Calculated properties

Task: estimate the r²SCAN with semicore states result for an O atom (bonded to 4 Zn at 1.91 to 2.07 Å) in amorphous form of InGaZnO₄ (defect-free quenched configuration #6) (remark: such values missed their lab check; a learned potential made the glass).
Answer: ¹⁷O C_Q 2.77 MHz

Task: estimate the r²SCAN with HSE06 band edges result for an As interstitial defect in C-type Sc₂O₃ (under the most favourable growth conditions for the dopant, Δμ_As = 0 eV relative to the elemental phase) (remark: a lower state may be missing; not checked against measurements).
Answer: formation energy in the +2 charge state with the Fermi level at the valence band maximum -0.13 eV, formation energy in the +1 charge state with the Fermi level at the valence band maximum 2.24 eV, formation energy in the 0 charge state with the Fermi level at the valence band maximum 6.58 eV, formation energy in the -1 charge state with the Fermi level at the valence band maximum 10.47 eV, formation energy in the -2 charge state with the Fermi level at the valence band maximum 14.18 eV and formation energy with the Fermi level at midgap 5.09 eV

Q: What does transition-state theory on HSE06-D3(BJ)//r²SCAN+rVV10 give for tetrakis(ethylmethylamido)hafnium adsorbed on clean a-Al₂O₃ surface (1.11 nm² supercell) (remark: not checked against measurements; crowded by its periodic images; includes a rearrangement of the surface; one patch of a glass that a learned potential made)?
A: The Arrhenius activation energy for molecular desorption (250 °C) is 4.47 eV, the log10(k_des/s⁻¹) for molecular desorption at 150 °C is -28.9, the log10(k_des/s⁻¹) for molecular desorption at 250 °C is -18.7, the log10(k_des/s⁻¹) for molecular desorption at 350 °C is -11.8 and the log10(k_des/s⁻¹) for molecular desorption at 450 °C is -6.8.

Task: estimate the r2SCAN meta-GGA result for a freestanding (001) thin film (t = 2.36 nm) of NbAs (I4₁md, #109) (thickness: 16 atomic layers, surfaces: nonequivalent, top termination: Nb) (remark: not checked against measurements; magnetic here, unlike the bulk, perhaps spuriously).
Answer: excess energy with respect to bulk at 0 K 0.185 eV/atom and surface excess energy based on nominal area at 0 K 1.97 J/m^2

Q: What does DFT-LDA give for wurtzite-structure GaN with 41.7% of its cation sites occupied by Sc ((0001) film, equibiaxial strain +3%, one SQS realization (Ga₂₈Sc₂₀N₄₈), single polarization domain) (remark: not checked against measurements)?
A: The C11 is 261 GPa, the C12 is 139 GPa, the C13 is 125 GPa, the C33 is 134 GPa and the C44 is 93 GPa.

Q: What does r2SCAN meta-GGA give for Ir on the Si site in beta-Si₃N₄ (total magnetic moment 2 μB for q = -1 and 1 μB for q = -2) (remark: the spin is unsure; the carrier changes its orbital on the way; such barriers missed their lab check, and real ones can be far lower)?
A: The activation barrier for capture of a hole at charge -2, Marcus model is 2.06 eV.

Q: What does PBEsol (partly with r²SCAN force constants) + T-matrix and Boltzmann transport give for S on O's site in monoclinic HfO2 (P21/c) (threefold O site, neutral, S relaxed off the site, 1e20 defects/cm³) (remark: the same calculation in r2SCAN missed its lab check; the host's anharmonic force constants fit less well than usual)?
A: The average defect scattering rate of 1.5 THz phonons from mass contrast alone is 0.011 ns⁻¹, the average defect scattering rate of 2 THz phonons from mass contrast alone is 0.036 ns⁻¹, the average defect scattering rate of 3 THz phonons from mass contrast alone is 0.33 ns⁻¹, the average defect scattering rate of 4 THz phonons from mass contrast alone is 3.3 ns⁻¹, the average defect scattering rate of 6 THz phonons from mass contrast alone is 16 ns⁻¹ and the average defect scattering rate of 8 THz phonons from mass contrast alone is 29 ns⁻¹.

Q: What does HSE06 hybrid DFT give for F on the C site paired with an O interstitial defect in 4H-SiC (P6₃mc, #186) (minimum-energy configuration at every charge state) (remark: not checked against measurements)?
A: The relaxation volume in charge state 0 is 10.2 Å^3, the formation energy sensitivity to equibiaxial tensile strain in the (001) plane for the defect with charge 0, ∂E_form/∂ε is -305 meV/%, the rate of change of the formation energy with uniaxial-stress tensile strain along [100], q = 0, lowest value over orientations is -134 meV/% and the strain derivative of the defect formation energy for uniaxial stress along [100] (tensile strain positive), charge state 0, maximum over defect orientations is -94 meV/%.

Task: estimate the r²SCAN+rVV10 on rescaled PBEsol geometries result for adsorbed atomic O on the (0001) surface of Ru (P63/mmc) (unreconstructed, with the B step (close-packed, with a triangular microfacet), on the vicinal (01-19) surface with terraces 10.5 Å wide on average, between A and B steps in turn, one O per 8.1 Å of step) (remark: not checked against measurements).
Answer: step-edge binding energy Eb (most favourable terrace site to most favourable step site, positive for attraction to the step) 0.08 eV, change in step line energy upon O segregation from the terrace to the step edge -10 meV/Å, log₁₀ of the step/terrace Boltzmann population ratio per site at 25 °C (lowest-energy site of each, dilute limit) 1.3, log₁₀ of the step/terrace Boltzmann population ratio per site at 200 °C (lowest-energy site of each, dilute limit) 0.8 and log₁₀ of the step/terrace Boltzmann population ratio per site at 400 °C (lowest-energy site of each, dilute limit) 0.6

Q: What does B2GP-PLYP-D3(BJ)//ωB97X-D3(BJ) give for gaseous SnCl4(NHMe2) (name: tetrachloro(dimethylamine)tin) (remark: not checked against measurements)?
A: The vertical IP is 10.71 eV, the IE_ad (cation made up of loosely associated fragments) is 8.65 eV, the vertical electron affinity is 0.88 eV, the AEA is 2.09 eV and the anion vertical electron detachment energy (VEDE) is 3.11 eV.

Q: What does ωB97M-V//ωB97X-D3(BJ) give for gaseous GaCl2(OH2) (name: aquadichlorogallium) (remark: not checked against measurements)?
A: The vertical IP is 8.57 eV, the adiabatic ionization energy (AIE) is 6.98 eV, the vertical electron affinity is 1.80 eV, the AEA (anion consists of loosely bound fragments) is 3.00 eV and the vertical detachment energy of the anion (weakly bound fragments) is 4.19 eV.

Task: estimate the rev-vdW-DF2 result for cyclo[C(CHC)CHCHCHCH] adsorbed on Co(0001).
Answer: net adsorbate charge (Bader partitioning of the electron density) -0.97 e, ΔΦ_ads at an area of 0.85 nm² per adsorbate -0.98 eV and highest harmonic wavenumber of the adsorbate 3082 cm^-1